Calculated properties

compound & system & functional & remark & result \\
\hline
wurtzite CdS (P63mc) with Al on 6.25% of the Cd sites (1.2×10²¹ cm⁻³) & periodic array of neutral dopants, at the undoped r2SCAN+rVV10 lattice, no spin-orbit coupling & LAK on r²SCAN geometries & not checked against measurements & E$_{F}$ − E$_{C}$ (rigid-band approximation, undoped host at the same electron concentration) 1.285 eV; rigid-band DOS at E$_{F}$ of the host at the same n-type carrier concentration 2.3e+21 per eV per cm³ \\
B-substituted InGaZnO$_{4}$ (R3m, 11.1% of the Zn sublattice, 1.4×10²¹ cm⁻³) & crystal with Ga and Zn in separate layers, periodic array of neutral dopants, at the undoped r2SCAN lattice, site symmetry m, no spin-orbit coupling & DFT-r2SCAN & not checked against measurements; another form is close in energy, and other methods may prefer it & ε$_{F}$ − ε$_{c}$ for the undoped host with a jellium background at matched electron concentration 1.344 eV \\
GaSb:Sn (F-43m, N_Sn = 2.7×10²⁰ cm⁻³, 1.56% of Ga sites) & periodic array of neutral dopants, at the undoped r2SCAN+rVV10 lattice, no spin-orbit coupling & LAK on r²SCAN geometries & not checked against measurements & E$_{F}$ − E$_{C}$ (rigid-band approximation, undoped host at the same electron concentration) 0.349 eV; rigid-band DOS at E$_{F}$ of the host at the same n-type carrier concentration 2e+21 per eV per cm³ \\
bulk BAs (F-43m) in which Te substitutes for 3.12% of the As (N_Te = 1.1×10²¹ cm⁻³) & periodic array of neutral dopants, at the undoped r2SCAN lattice, no spin-orbit coupling & DFT-r2SCAN & not checked against measurements & E$_{F}$ − E$_{C}$ (rigid-band approximation, undoped host at the same electron concentration) 0.301 eV; rigid-band DOS at E$_{F}$ of the host at the same n-type carrier concentration 6.7e+21 per eV per cm³ \\
cubic BN (F-43m) with a 1.56% S fraction on the N sublattice (1.3×10²¹ cm⁻³) & periodic array of neutral dopants, at the undoped r2SCAN lattice, no spin-orbit coupling & TASK on r²SCAN geometries & not checked against measurements & ε$_{F}$ − ε$_{c}$ for the undoped host with a jellium background at matched electron concentration 0.510 eV \\
Zn$_{2}$SnO$_{4}$ (P$_{4122}$) with In at 3.1×10²¹ cm⁻³ on 12.5% of Zn sites & periodic array of neutral dopants, site beside 4 O, at the undoped r2SCAN lattice, site symmetry 2, no spin-orbit coupling & DFT-r2SCAN & not checked against measurements; another form is close in energy, and other methods may prefer it & E$_{F}$ − E$_{C}$ (rigid-band approximation, undoped host at the same electron concentration) 1.912 eV; rigid-band DOS at E$_{F}$ of the host at the same n-type carrier concentration 3.6e+21 per eV per cm³ \\
rutile GeO2 (P42/mnm) with Cl on 3.12% of the O sites (2.2×10²¹ cm⁻³) & periodic array of neutral dopants, at the undoped r2SCAN lattice, no spin-orbit coupling & HSE06 on r²SCAN geometries & not checked against measurements & Fermi level position with respect to the conduction band edge (E$_{F}$ − E$_{c}$) 1.563 eV \\
cubic SrTiO3 (Pm-3m) with F on 2.08% of the O sites (1.0×10²¹ cm⁻³) & periodic array of neutral dopants, at the undoped r2SCAN lattice, no spin-orbit coupling & TASK on r²SCAN geometries & not checked against measurements; forms that distort the whole host were lower & ε$_{F}$ − ε$_{c}$ for the undoped host with a jellium background at matched electron concentration 0.140 eV \\
MgZnO2 (Pmc21) with Ce on 12.5% of the Mg sites (2.6×10²¹ cm⁻³) & ordered alloy, periodic array of neutral dopants, at the undoped r2SCAN lattice, no spin-orbit coupling & DFT-r2SCAN & not checked against measurements & E$_{F}$ − E$_{C}$ (rigid-band approximation, undoped host at the same electron concentration) 1.563 eV; rigid-band DOS at E$_{F}$ of the host at the same n-type carrier concentration 3.4e+21 per eV per cm³ \\
AlAs:Se (F-43m, N_Se = 6.8×10²⁰ cm⁻³, 3.12% of As sites) & periodic array of neutral dopants, at the undoped r2SCAN lattice, no spin-orbit coupling & TASK on r²SCAN geometries & not checked against measurements & ε$_{F}$ − ε$_{c}$ for the undoped host with a jellium background at matched electron concentration 0.357 eV \\
BAs (F-43m) with C on 3.12% of the B sites (1.1×10²¹ cm⁻³) & periodic array of neutral dopants, at the undoped r2SCAN lattice, no spin-orbit coupling & HSE06 on r²SCAN geometries & not checked against measurements & ε$_{F}$ − ε$_{c}$ for the undoped host with a jellium background at matched electron concentration 0.308 eV \\
InN (P63mc) with S on 2.78% of the N sites (8.9×10²⁰ cm⁻³) & periodic array of neutral dopants, at the undoped r2SCAN lattice, no spin-orbit coupling & HSE06 on r²SCAN geometries & not checked against measurements & E$_{F}$ − E$_{C}$ (rigid-band approximation, undoped host at the same electron concentration) 1.563 eV; rigid-band DOS at E$_{F}$ of the host at the same n-type carrier concentration 1.5e+21 per eV per cm³ \\